formula; symmetry; case; functional; remark; result; observed
BaRuP(100); P4/nmm; 6.0 Å film; vdW-DF2; -; surface energy 0.78 J/m2; -
Y5InAl4(110); P4/mmm; 10.1 Å film; DFT (r2SCAN); -; density of states within about 0.2 eV of the Fermi level 0.523 states/eV per atom; -
WRu6Al5(010); Cmmm; 19.0 Å film; DFT (r2SCAN); -; calculated band gap 0.00 eV; -
AsP; P2/m; sheet, 2 layers; r²SCAN+D3(BJ); -; electron affinity 4.22 eV; -
stannic oxide(001); Pnma; 5.6 Å film; MVS; -; electron affinity 6.09 eV; SnO2 (P42/mnm): electron affinity 4.9 eV
Y2ZrAs3(001); I4/mmm; 16.8 Å film; hybrid DFT (HSE06); doubtful: it includes the strain energy of another functional's geometry; surface energy 0.71 J/m2; -
iron trifluoride; I41/amd; Zn_Fe center, 1 in 8; DFT (LDA); doubtful: it includes the strain energy of another functional's geometry; substitution energy 0.95 eV; -
plutonium ditelluride; P4/nmm; -; hybrid DFT (HSE06); -; largest spin moment on one atom 5.035 μB; -